Computed values

Task: estimate the DFT (r2SCAN) result for Ti8Ta5N15 (P-1, triclinic).
Answer: formation energy -1.65 eV per atom

Q: What does r2SCAN+rVV10 give for a (010)-oriented surface of Zn5(NO3)2(OH)8·2H2O (C2/m, monoclinic)?
A: The surface energy is 0.45 J/m².